DFT results

formula; space group; system; theory; remark; result
Al; #225; freestanding 1.2-nm-thick (100)-oriented thin film, 6-layer slab; RPBE on rescaled r2SCAN geometries; not checked against measurements; "excess energy with respect to bulk at 0 K 0.146 eV/atom; excess energy normalized by the nominal surface area at 0 K 0.85 J/m²"
HNMe2 adsorbed on hydroxylated bixbyite Y2O3(111), with 3.1 bridging OH per nm²; -; adsorbed without dissociation, 0.52/nm²; HSE06-D3//r2SCAN+rVV10; not checked against measurements; adsorption energy, negative when adsorption is favourable -1.19 eV
Si; -; gold at an interstitial site, +1 charge state, excluding phonon scattering by free carriers; HSE06 (partly with r2SCAN force constants) + T-matrix and Boltzmann transport; "the same calculation in r2SCAN missed its lab check on dopants that give free carriers; from a small supercell, whose images affect the defect strongly; rough, as an atom is too loosely held to be harmonic"; "threshold defect concentration (10% decrease in lattice thermal conductivity κ_lat, 300 K) 1.3e+18 cm^-3; threshold defect concentration (50% decrease in lattice thermal conductivity κ_lat, 300 K) 3e+19 cm^-3"
densified vitreous SiO₂; -; one NO molecule, single-cell bottleneck in a ring containing 7 silicon and 7 oxygen atoms, center-to-nearest-atom distance 1.9 Å in the pristine glass, closest approach 2.23 Å between N and O; r2SCAN+rVV10; "not checked against measurements; the glass is a bond-switching model; the search can miss sites where the gas takes an electron or reacts; a lower path may be missing"; "permeation barrier (highest point on the lowest-barrier path through the glass, relative to the free gas) 1.96 eV; diffusion energy barrier ΔE_diff (top of the easiest pathway through the glass, with the lowest-energy site as zero) 1.94 eV; ZPE correction to the permeation barrier 0.07 eV"
single gas-phase pair of neutral Sn and Lu atoms; -; vs. E_cm, classical scattering on the repulsive part of V(r), lowest state found; scalar-relativistic r2SCAN; not checked against measurements; "momentum-transfer cross section at 100 eV 5.49 Å²; momentum-transfer cross section at 300 eV 3.51 Å²; momentum-transfer cross section at 1000 eV 2.01 Å²; momentum-transfer cross section at 3000 eV 1.13 Å²"
gas-phase dissociative ionization e⁻ + SnH(NMe2) → Sn(NMe2) + H⁺ + 2 e⁻; -; -; CCSD(T)//ωB97X-D3(BJ); not checked against measurements; thermodynamic threshold energy at 0 K 16.32 eV
gas-phase dissociative ionization e⁻ + ZrCp(OH)2 → Zr(OH)2 + Cp⁺ + 2 e⁻; -; -; PBE0-D3(BJ)//ωB97X-D3(BJ); "not checked against measurements; a ground state's spin is unsure"; thermodynamic threshold energy at 0 K 12.76 eV
α-Al2O3; R-3c; Y on Al's site next to interstitial H, charge +1, C1 symmetry, local vibrational mode: the 2nd highest of 3, a bend or wag of H across its bond to O; HSE06 at r2SCAN's lattice; -; harmonic vibrational frequency 1256 cm-1
a-Ga-Zn-O (cation ratio Ga:Zn = 1:2); -; "O atom (bonded to 4 Zn; 3.61 Å from the defect) at interstitial H (charge -1; as a hydroxyl; nearest metals Ga at 2.3 Å, Ga at 2.5 Å, Ga at 2.6 Å, Zn at 3.1 Å and Zn at 3.1 Å)"; HSE06 on r2SCAN geometries; "such values missed their lab check; a learned potential made the glass; metals trap two of the electrons, and in HSE06 such forms are almost never as stable as charge +1"; ¹⁷O quadrupole coupling C_Q (eQV_zz/h) 5.35 MHz
4H-SiC; -; indium-on-carbon substitution, substitutional site 2b, coordination number 4 with Si ligands, mean bond length at the site 1.88 Å; r2SCAN with HSE06 band edges; "a charge may not be stable; this method missed its lab check"; most positive stable charge state 4 e
the reaction MoO2Cl2* + H* → MoO2Cl* + HCl* on Mo(111); -; -; harmonic transition-state theory on rev-vdW-DF2; "this method missed its lab check on barriers; probably too high; only an estimate, as no saddle converged; a reactant or product has no intact minimum"; "log10 of the forward rate constant in site⁻¹ s⁻¹ at 200 °C and unit coverages -12.6; log10 of the forward rate constant in site⁻¹ s⁻¹ at 300 °C and unit coverages -7.7; log10 of the forward rate constant in site⁻¹ s⁻¹ at 400 °C and unit coverages -4.2"
RuTi; #221; vacancy-assisted copper migration, Ru-site substitutional–vacancy pair, vacancy also on the Ru site; r2SCAN meta-GGA; "not checked against measurements; an upper bound; activation energies built on it missed their lab check"; "activation energy for migration in three dimensions 4.06 eV; highest transition-state energy among the impurity hops, referenced to the ground-state impurity–vacancy complex 3.39 eV"